First-principles data

With DFT-PBE, we obtain for InGaAsSb (Pmm2) a volume of 29.8 Å³ per atom.

With DFT-PBE, we obtain for monoclinic MgZnW2O8 (#3) (-1% biaxial strain in the (001) plane) (remark: doubtful) a hole mass (harmonic mean over directions) of 2.302 m_e.